Computed values

transition-state theory on rev-vdW-DF2//r2SCAN+rVV10 predicts that the reaction O-H* + HfCl4 → O-HfCl3* + HCl at a full inhibitor layer of CF3C2H4SH (bound by CF3C2H4SH + OH* → C3H4SF3* + H2O; 3.3 per nm²), less one molecule per cell, on a-HfO<sub>2</sub> slab with 6.7 surface OH per nm² (1.19 nm² surface unit cell, gas-phase pressure of 10 Pa) (remark: not checked against measurements; one patch of a glass that a learned potential made; with estimated vibrations) has a base-10 logarithm of the per-site net rate in s⁻¹ at 150 °C, assuming no competing reactions of 3.6, a base-10 logarithm of the per-site net rate in s⁻¹ at 250 °C, assuming no competing reactions of 4.0 and a base-10 logarithm of the per-site net rate in s⁻¹ at 350 °C, assuming no competing reactions of 3.7. transition-state theory on r2SCAN+rVV10 predicts that the reaction MoO2Br2 → MoO2Br* + Br* at a full inhibitor layer of bis(dimethylamino)dimethylsilane (bound by SiMe2(NMe2)2 → SiC4H12N* + C2H6N*; 1.3 per nm²) on clean (110) facet of W (1.48 nm² surface unit cell, gas-phase pressure of 10 Pa) (remark: not checked against measurements; a lower path may exist; from a constrained structure, not a true saddle; other bonds change too; the inhibitors move aside, over an unknown barrier; the top may be a constrained point on the way into the layer; with estimated vibrations) has a base-10 logarithm of the per-site net rate in s⁻¹ at 250 °C, assuming no competing reactions of 3.8, a base-10 logarithm of the per-site net rate in s⁻¹ at 400 °C, assuming no competing reactions of 2.9 and a base-10 logarithm of the per-site net rate in s⁻¹ at 550 °C, assuming no competing reactions of 2.2. rev-vdW-DF2//r2SCAN+rVV10 predicts that the reaction Ru(EtCp)2 → Ru(EtCp)* + EtCp* (Ru(EtCp)2 = bis(ethylcyclopentadienyl)ruthenium) at a full inhibitor layer of (dimethylamino)trimethylsilane (bound by SiMe3(NMe2) → SiC5H14N* + ½ H2; 2.0 per nm²), less one molecule per cell, on clean (111) facet of Rh (0.99 nm² supercell) (remark: not checked against measurements; crowded by its periodic images; from a constrained structure, not a true saddle; its electronic state is in doubt; r2SCAN+rVV10's magnetism here may be an artefact) has a transition-state energy relative to the adsorbed state of 1.18 eV. transition-state theory on optB88-vdW//r2SCAN+rVV10 gives bis(ethylcyclopentadienyl)ruthenium adsorbed on a full inhibitor layer of 1,2,4-triazole (bound by triazole → C2H2N3* + ½ H2; 5.4 per nm²), less one molecule per cell, on bare Cu(111) (1.48 nm² cell, gas at 10 Pa) (remark: not checked against measurements; with estimated vibrations) a log10 of the equilibrium fractional coverage of the molecular (non-dissociated) precursor state at 250 °C, ignoring its reactions of -6.1. transition-state theory on optB88-vdW//r2SCAN+rVV10 predicts that bis(ethylcyclopentadienyl)ruthenium adsorbed on a full inhibitor layer of 1,3-diisopropylimidazol-2-ylidene (bound by IiPr → C9H15N2* + ½ H2; 1.7 per nm²), less one molecule per cell, on bare TiN(100) (1.78 nm² cell, gas at 10 Pa) (remark: not checked against measurements; its electronic state is in doubt; with estimated vibrations) has a log10 of the equilibrium fractional coverage of the molecular (non-dissociated) precursor state at 250 °C, ignoring its reactions of -2.3. transition-state theory on optB88-vdW//r2SCAN+rVV10 gives the reaction MoO2Cl2 → MoO2Cl* + Cl* on Co(0001) with 1 ML of H in fcc hollow sites (0.84 nm² surface unit cell, gas-phase pressure of 10 Pa) (remark: r2SCAN+rVV10 missed its lab check on sticking probabilities; an unconfirmed saddle; another reaction may be faster; with estimated vibrations) an Arrhenius parameter E<sub>a</sub> for the rate constant from the adsorbed state at 250 °C of 1.55 eV, a log10 of the rate constant from the adsorbed state in s⁻¹ at 250 °C of -2.0, a log10 k<sub>r</sub> (reverse reaction, k<sub>r</sub> in s⁻¹) at 250 °C of 11.2 and a log10 of the gross forward rate per site in s⁻¹ at 250 °C, not corrected for the reverse reaction of -10.1. r2SCAN+rVV10 gives the reaction MoOF3* + H2 → MoHF3(OH)* on disordered RuO2 layer on Ru(0001), with 3.8 OH per nm² (a model of ruthenium's native oxide), carrying the product of O-H* + MoOF4 → O-MoOF3* + HF (1.57 nm² cell) (remark: one patch of a glass that a learned potential made) a product-state length of the newly formed H–O bond of 0.96 Å and a product-state length of the newly formed Mo–H bond of 1.71 Å. transition-state theory on r2SCAN+rVV10 gives RuO4 adsorbed on α-cristobalite SiO<sub>2</sub>(101) surface with 4.9 Cl atoms per nm² (1.63 nm² supercell) (remark: not checked against measurements) an Arrhenius activation energy of molecular desorption at 250 °C of 0.29 eV, a log10 of the prefactor of molecular desorption in s⁻¹ at 250 °C of 15.1, a log10(k<sub>des</sub>/s⁻¹) for molecular desorption at 150 °C of 11.7, a log10(k<sub>des</sub>/s⁻¹) for molecular desorption at 250 °C of 12.4, a log10(k<sub>des</sub>/s⁻¹) for molecular desorption at 350 °C of 12.8 and a log10(k<sub>des</sub>/s⁻¹) for molecular desorption at 450 °C of 13.1. transition-state theory on HSE06-D3(BJ)//r2SCAN+rVV10 gives the reaction AsH3 → AsH2* + H* on Ge(100)-(2×1):H with one H per dimer atom (1.28 nm² surface unit cell, gas-phase pressure of 10 Pa) (remark: r2SCAN+rVV10 missed its lab check on sticking probabilities; with estimated vibrations) a log10 of the rate constant from the adsorbed state in s⁻¹ at 250 °C of -7.0. transition-state theory on r2SCAN+rVV10 gives the reaction C5H13O3Si* + H2 → C5H14O3Si + H* at a full inhibitor layer of trimethoxy(propyl)silane (bound by Si(nPr)(OMe)3 + H* → SiC5H13O2* + CH4O; 2.0 per nm²) on W native oxide, modeled as a-WO<sub>3</sub> with 4.1 OH/nm² (1.46 nm² surface unit cell, gas-phase pressure of 10 Pa) (remark: this method missed its lab check on layers' densities and losses; one patch of a glass that a learned potential made; the adsorbed and transition states count from slightly different forms of the surface; the reference surface relaxed to a lower form) an Arrhenius parameter E<sub>a</sub> for the rate constant from the adsorbed state at 250 °C of 2.07 eV, a log10 of the prefactor of the reaction from the adsorbed state in s⁻¹ at 250 °C of 10.0 and a log10 of the rate constant from the adsorbed state in s⁻¹ at 250 °C of -9.9. transition-state theory on HSE06-D3(BJ)//r2SCAN+rVV10 gives the reaction MoH(MeCp)(CO)(NO)* + H2 → MoH2(CO)(NO)* + MeCpH on Si(100)-(2×1), with one H on each dimer atom, carrying the product of Mo(MeCp)(CO)2(NO) → Mo(MeCp)(CO)(NO)* + CO (1.18 nm² surface unit cell, gas-phase pressure of 10 Pa) (remark: not checked against measurements; a lower path may exist; other bonds change too) a log10 k<sub>r</sub> (reverse reaction, k<sub>r</sub> in s⁻¹) at 250 °C of 12.6. transition-state theory on optB88-vdW//r2SCAN+rVV10 predicts that the reaction [C2H3O2]* + Ru(acac)2(CO)2 → [C2H3O2]Ru(acac)2(CO)* + CO (Ru(acac)2(CO)2 = bis(acetylacetonato)dicarbonylruthenium) at a full inhibitor layer of acetic acid (bound by AcOH → C2H3O2* + ½ H2; 7.6 per nm²) on clean (0001) facet of Ru (1.57 nm² surface unit cell, gas-phase pressure of 10 Pa) (remark: not checked against measurements; a higher saddle may lie on the way; from a constrained structure, not a true saddle; with estimated vibrations) has a base-10 logarithm of the per-site net rate in s⁻¹ at 150 °C, assuming no competing reactions of -26.1, a base-10 logarithm of the per-site net rate in s⁻¹ at 250 °C, assuming no competing reactions of -21.8 and a base-10 logarithm of the per-site net rate in s⁻¹ at 350 °C, assuming no competing reactions of -18.8. r2SCAN+rVV10 gives the reaction MoCl5 → MoCl4* + Cl* at a full inhibitor layer of (dimethylamino)dimethyl(3,3,3-trifluoropropyl)silane (bound by SiMe2(C2H4CF3)(NMe2) → SiC7H15NF3* + ½ H2; 2.0 per nm²) on clean (110) facet of Mo (1.54 nm² supercell) (remark: not checked against measurements; other bonds change too) a reaction energy with the products still adsorbed, referenced to the separated reactants of -5.72 eV. transition-state theory on rev-vdW-DF2//r2SCAN+rVV10 predicts that the reaction Si-H* + RuCp2 → Si-Ru(C5H5)* + CpH (RuCp2 = bis(cyclopentadienyl)ruthenium) on β-Si3N4(0001) with 6.0 Si-H and 6.0 NH per nm² (1.50 nm² cell, gas at 10 Pa) (remark: this method missed its lab check on sticking probabilities; a lower path may exist) has an Arrhenius parameter E<sub>a</sub> for the rate constant from the adsorbed state at 250 °C of 2.43 eV, a log10 of the rate constant from the adsorbed state in s⁻¹ at 250 °C of -10.8, a log10 k<sub>r</sub> (reverse reaction, k<sub>r</sub> in s⁻¹) at 250 °C of 8.6 and a base-10 logarithm of the reactive sticking coefficient, 250 °C of -23.3. transition-state theory on r2SCAN+rVV10 gives the reaction O-H* + Ru(tmm)(CO)3 → O-Ru(CO)3(tmm·H)* (Ru(tmm)(CO)3 = tricarbonyl(trimethylenemethane)ruthenium) at a full inhibitor layer of butylphosphonic acid (bound by BuPO3H2 + OH* → PC4H10O3* + H2O; 3.4 per nm²), less one molecule per cell, on amorphous MoO<sub>3</sub> surface bearing 4.1 OH groups per square nanometer, a model of the native oxide on Mo metal (1.46 nm² surface unit cell, gas-phase pressure of 10 Pa) (remark: not checked against measurements; a structure isn't fully relaxed; from a constrained structure, not a true saddle; one patch of a glass that a learned potential made; the product can fall back, so it assumes a further step that takes 1 s; the reference layer relaxed to a lower form; with estimated vibrations) a base-10 logarithm of the per-site net rate in s⁻¹ at 150 °C, assuming no competing reactions of -23.9, a base-10 logarithm of the per-site net rate in s⁻¹ at 250 °C, assuming no competing reactions of -21.9 and a base-10 logarithm of the per-site net rate in s⁻¹ at 350 °C, assuming no competing reactions of -20.5. transition-state theory on optB88-vdW//r2SCAN+rVV10 predicts that the reaction [C4H9S]* + MoCl5 → Cl* + [C4H9S]MoCl4 at a full inhibitor layer of butanethiol (bound by BuSH + OH* → C4H9S* + H2O; 5.7 per nm²) on OH-covered wurtzite CoO(0001) (5.7 bridging OH/nm²) as a model for the native oxide on Co (1.40 nm² surface unit cell, gas-phase pressure of 10 Pa) (remark: not checked against measurements; from a constrained structure, not a true saddle; in the adsorbed product the ligand only bridges to the surface; its electronic state is in doubt; other bonds change too; the separated products may be too high; the top may be a constrained point on the way into the layer; this method nearly closes the oxide's gap; with estimated vibrations) has a base-10 logarithm of the per-site net rate in s⁻¹ at 250 °C, assuming no competing reactions of -17.5, a base-10 logarithm of the per-site net rate in s⁻¹ at 400 °C, assuming no competing reactions of -13.8 and a base-10 logarithm of the per-site net rate in s⁻¹ at 550 °C, assuming no competing reactions of -11.3.